Computed values

At the RPBE//rev-vdW-DF2 level, CH2CH2I* on Cl-precovered Ir(111), 7.8 Cl nm⁻² (supercell area of 1.03 nm²) (remark: the same calculation in rev-vdW-DF2 missed its lab check on clean surfaces; the search may have missed a lower arrangement of the layer) shows an energy of formation from CH4(g), HI(g) and H2(g) of 3.49 eV and an adsorption energy difference from the bare surface (positive if weaker) of 1.70 eV. At the optB88-vdW//rev-vdW-DF2 level, CH2OH adsorbed on Rh(111) precovered with 11.9 F per nm² (1.01 nm² cell) (remark: the same calculation in rev-vdW-DF2 missed its lab check on clean surfaces; includes a transfer of charge that depends on the cell, and is probably overstated) shows an energy of formation from CH4(g), H2O(g) and H2(g) of -0.17 eV. According to r²SCAN+rVV10//rev-vdW-DF2, CHOH on Ru(0001) at an initial Cp coverage of 1.3 nm⁻² (supercell area of 1.59 nm²) (remark: the same calculation in rev-vdW-DF2 missed its lab check on clean surfaces; an adsorbed state may be short-lived) has an energy of formation from CH4(g), H2O(g) and H2(g) of 1.21 eV.